Simulation summary

* AlSiSe (No. 166): OFR2 directionally averaged hole effective mass (harmonic mean) 0.403 m_e
* In₄P₂AsSb (No. 156), biaxially strained by -3% in the (0001) plane, cell otherwise fixed: GFN1-xTB (tight binding) lowest optical phonon frequency at Γ (imaginary shown as negative) -31.76 cm-1
* Cs2MoOF5 (I4mm), -1.2% biaxial strain in the (001) plane: LDA magnetic moment per atom 0.11 μB/atom
* rubidium sodium zinc antimonide RbNaZn₂Sb₂ (No. 164): PET-OMat-S (machine-learned potential) elastic constant C44 10.32 GPa, Hill-averaged Poisson ratio 0.203, longitudinal wave velocity of the polycrystalline aggregate 3.314 km/s, S-wave velocity of the polycrystalline material 2.024 km/s, Debye temperature from elastic constants 212.7 K
* Cu₃VSe₃Te (No. 160): PBEsol+DMFT calculated energy gap 0.57 eV
* tribarium tungstate (No. 12): r2SCAN average bond length from Ba to its 5 closest atoms 2.678 Å
* CuAuV2O6 (R3): HSE06 calculated energy gap 1.93 eV
* Zn₅Se₂S₂Te (No. 44): TASK average electron effective mass 0.20 m_e